crystal & case & theory & remark & Bader charge of C (ground state) [e] & Bader charge of C (with the core hole, counting its charge) [e] & adsorbate's gain of Bader electrons with the core hole (which overstates the charge transfer) & range of the initial-state C 1s shifts over the like atoms (highest less lowest) [eV] \\
\hline
amorphous SiO2 surface with OH at an areal density of 4.1 nm⁻² & C atom (in C12H31MoN4; bonded to N and 3 C; one of 2 alike) of reacted Mo(NtBu)2(NMe2)2 (turned into C12H31MoN4 (with H from the slab, on O)), coverage 0.34 per nm² & r2SCAN on r2SCAN+rVV10 geometries & one small patch, and a learned potential made the glass; the surface is metastable, as it has a lower form; other products may be lower & 0.44 & -0.68 & 0.07 & 0.26 \\